{"formula": "Bi5SbSe9", "case": "two-dimensional (2D) nanosheet", "xc": "HSE06+D3(BJ)", "conduction band minimum below the vacuum level [eV]": 4.81}
{"formula": "Li3Bi", "sg": "P63/mmc", "case": "(0001) surface, 4.2 Å film", "xc": "GGA-PBE", "conduction band minimum below the vacuum level [eV]": 2.00}
{"formula": "SiSSe", "sg": "No. 156", "case": "two-dimensional (2D) nanosheet, 3-layer-thick film", "xc": "PBE+D3(BJ)", "remark": "doubtful", "conduction band minimum below the vacuum level [eV]": 5.74}
{"formula": "TiSiO4", "sg": "No. 65", "case": "(100) surface, thickness t = 15.6 Å", "xc": "GGA-PBE", "conduction band minimum below the vacuum level [eV]": 6.52}